Simulation summary

formula; space group; case; functional; energy of formation [eV]
Ti5Nb5Mo2; C2/m; neutral Ti vacancy (next to 6 Mo, 6 Nb and 2 Ti), 36-atom cell, from the pure elements; PBEsol; 3.00
ScLuS2Br2; -; neutral Lu on the Sc site in a sheet, supercell size: 36 atoms, reference: pure elements; r2SCAN; -0.42